Simulation summary

At the DFT-r2SCAN level, a regular Si-Si bond near the interface of SiO2 on Si(001) under 1.5% biaxial tension (1.5 Å deep in the Si from interface 1, site with 1 O and 3 Si bonds) (remark: one site in one model; shallow levels aren't counted) shows a charge state of lowest formation energy over the whole Si band gap of 0.00 e.